Simulation summary

| compound | space group | functional | result |
|---|---|---|---|
| FeMg₃O₄ | P2₁/m | r2SCAN+U | volume 9.6 Å³ per atom |
| manganese(II) chloride (MnCl₂) | P3̄m1 | HSE | calculated band gap 4.66 eV |
| FeMnSrP₂ | I4̄m2 | r²SCAN | mean Bader charge (Sr) 1.46 e; mean Bader charge (Mn) 0.79 e; mean Bader charge (Fe) 0.47 e; mean Bader charge (P) -1.36 e |
| La₂CaSr₃Te₆ | C2/m | r2SCAN+rVV10 | band centre from the Fermi level (filled shells, Te 5p) -3.72 eV |
| Ag₂Mg₃As₃O₁₂ | C2/c | r²SCAN | electron density of states mass 15 m_e; effective density of conduction states at 300 K 1.4e+21 per cm³; distance to the next conduction band of its spin 1.69 eV; hole mass 5.5 m_e; hole density of states mass 6.7 m_e; effective density of valence states at 300 K 4.3e+20 per cm³ |
| MnCeLi₂Cl₈ | P2/m | r2SCAN+U+rVV10 | field gradient Vzz (Li) 0.055 ×10²¹ V/m²; field gradient's asymmetry (Li) 0.48; quadrupole coupling size (Li) 0.053 MHz; highest NQR line (Li) 0.028 MHz; field gradient Vzz (Mn) -6.15 ×10²¹ V/m²; field gradient's asymmetry (Mn) 0.20 |
| Al₃IrZr₃Si₂ | P6̄2m | r²SCAN | states at the Fermi level 0.55 per eV per atom |
| PaHgRbCl₆ | P3̄1c | r2SCAN+rVV10 | nearest neighbours (Pa–Cl) 2.55 Å; nearest neighbours (Rb–Cl) 3.40 Å; nearest neighbours (Hg–Cl) 3.41 Å |